When the C40 NbSi$_2$(0001) / 7 atomic planes of N-terminated rock-salt TiN(111) / C40 NbSi$_2$(0001) junction (listed from the bottom up, matched at 3:7:3 surface cells, strained by up to 3.3%, each crystal's close-packed rows turned from the last one's by 17° then 17°) is calculated with PBEsol (remark: the same calculation in r2SCAN missed its lab check; an idealized interface), the lower-interface work of adhesion, NbSi$_2$/TiN is 3.30 J/m².